Calculated properties

r2SCAN+rVV10//rev-vdW-DF2 predicts that the reaction Mo(HN(CH3)2)(N(CH3)2)3N* → Mo(N(CH3)2)3N* + HN(CH3)2* on Mo/N-terminated β-Mo2N(001) (remark: the same calculation in rev-vdW-DF2 missed its lab check; only an estimate, as no saddle converged) has an activation barrier from the adsorbed reactant of 0.96 eV.
rev-vdW-DF2 predicts that the reaction Ru(cyclo[C(CHCH3)CHCHCHCHCH])(chd)* → Ru(chd)* + cyclo[C(CHCH3)CHCHCHCHCH]* on Ru(0001) (chd: 1,3-cyclohexadiene) (remark: this method missed its lab check; an adsorbate's ring lies on the surface, and has nearly left its metal; the barrier may be too low, as DFT didn't follow the whole path) has an activation barrier from the adsorbed reactant of 0.38 eV.